First-principles data

α-Al2O3, complex formed by an O vacancy and Al-site Hf (V_{O}–Hf_{Al}), minimum-energy configuration at every charge state; r²SCAN (remark: the supercell may bias an open shell's anisotropy; not checked against measurements); rate of change of formation energy with (001) in-plane biaxial tensile strain at charge 0 -198 meV/%; rate of change of the formation energy with uniaxial-stress tensile strain along [100], q = 0, lowest value over orientations -88 meV/%; highest slope of formation energy vs. tensile strain among defect orientations, uniaxial stress along [100], charge 0 -34 meV/%